Calculated properties

HSE06 predicts that Ag₇Cu (space group No. 65) has a calculated band-gap energy of 0.00 eV.
mBJ gives Sr₂HfPtO₆ (space group No. 225) (remark: doubtful) a CBM effective mass of 0.47 m_0.
r²SCAN gives Sn₃GeSi₈ (space group No. 8) (-1.5% uniaxial strain along [001]) a mean atomic volume of 25.1 Å³/atom.
vdW-DF3-opt2 predicts that Pd₅GeP (space group No. 123) has a formation enthalpy of -0.44 eV/atom.
HSE06 predicts that ScAl₂Ga₂N₅ (space group No. 44) has a calculated direct band gap of 3.906 eV.
rSCAN gives V₃Re₃Sb₂ (space group No. 155) a mean density of states in a window of roughly ±0.2 eV centred on E_F of 0.710 states/eV per atom.
optB86b-vdW gives PbMgS₂ (space group No. 156) (at 2 GPa) a calculated direct band gap of 1.399 eV.
HSE06 gives wurtzite MgSe (space group P63mc) (-1.5% uniaxial strain along [11-20]) an average transverse strain of 0.503 %.
r2SCAN-L gives KCd₂Hg₂As₃ (space group No. 166) a calculated band-gap energy of 0.00 eV.
PBEsol gives Mg₂Hg₂BeZn₃S₈ (space group No. 6) a formation enthalpy of -0.78 eV/atom.
MACE-MPA-0 (machine-learned potential) gives CoPd3Sn4 (space group P-3m1) a frequency of the lowest Γ-point optical mode (negative values denote imaginary frequencies) of 69.23 cm⁻¹.
LDA predicts that ScHfZr₂N₄ (space group No. 10) has a mean density of states in a window of roughly ±0.2 eV centred on E_F of 0.273 states/eV per atom.